D022 VNi3 (I4/mmm), r2SCAN structure by r2SCAN → ballistic conductance per area (across the (001) plane) 0.634 ×10¹⁵ S/m², ballistic conductance per area (across the (100) plane) 0.589 ×10¹⁵ S/m², ballistic conductance per area (across the (110) plane) 0.627 ×10¹⁵ S/m², ballistic conductance per area (across the (101) plane) 0.599 ×10¹⁵ S/m², ballistic conductance per area (across the (111) plane) 0.631 ×10¹⁵ S/m²
ordered PtCd₀.₅Zn₀.₅ (P4/mmm) by HSE06 (remark: not checked against measurements) → ballistic conductance per area (across the (001) plane) 0.751 ×10¹⁵ S/m², ballistic conductance per area (across the (100) plane) 0.613 ×10¹⁵ S/m², ballistic conductance per area (across the (110) plane) 0.547 ×10¹⁵ S/m², ballistic conductance per area (across the (101) plane) 0.602 ×10¹⁵ S/m², ballistic conductance per area (across the (111) plane) 0.570 ×10¹⁵ S/m², ballistic conductance per area (mean over all planes) 0.626 ×10¹⁵ S/m²
Zr₃AlN (Cmcm), r2SCAN-relaxed structure, a < c < b by r²SCAN + spin-orbit coupling → ballistic conductance per area (across the (111) plane) 0.654 ×10¹⁵ S/m²
Ti₂Ag (I4/mmm), cell and coordinates from the r²SCAN meta-GGA by r2SCAN → ballistic conductance per area (across the (001) plane) 0.593 ×10¹⁵ S/m², ballistic conductance per area (across the (100) plane) 0.431 ×10¹⁵ S/m², ballistic conductance per area (across the (110) plane) 0.451 ×10¹⁵ S/m², ballistic conductance per area (across the (101) plane) 0.445 ×10¹⁵ S/m², ballistic conductance per area (across the (111) plane) 0.466 ×10¹⁵ S/m²